Calculated properties

Co<sub>4</sub>Ag<sub>3</sub>Al [#8] by EAM (force field) (remark: without LO-TO splitting) → top zone-centre optical mode 314 cm^-1
Fe<sub>4</sub>CoPd<sub>2</sub>Ni [#139] by DFT-PBEsol (remark: without LO-TO splitting) → top zone-centre optical mode 304 cm^-1
Pb<sub>2</sub>Mg<sub>3</sub>SnS<sub>6</sub> [#156] by PET-OMat-S (machine-learned potential) (remark: without LO-TO splitting) → top zone-centre optical mode 327 cm^-1
ZrVPd2Si4 [Pmmm] by PET-OMAD-S (machine-learned potential) (remark: without LO-TO splitting) → top zone-centre optical mode 344 cm^-1
BaLaO<sub>6</sub>I [#149] by SevenNet-0 (machine-learned potential) (remark: without LO-TO splitting) → top zone-centre optical mode 626 cm^-1
Au<sub>7</sub>Ni<sub>3</sub> [#12] by MACE-MPA-0 (machine-learned potential) (remark: without LO-TO splitting) → top zone-centre optical mode 163 cm^-1
W2Al3C5 [R-3m] by PET-OMat-S (machine-learned potential) (remark: without LO-TO splitting) → top zone-centre optical mode 693 cm^-1
InAl<sub>2</sub>As<sub>2</sub>Sb [#8] by DFT-PBEsol (remark: without LO-TO splitting) → top zone-centre optical mode 348 cm^-1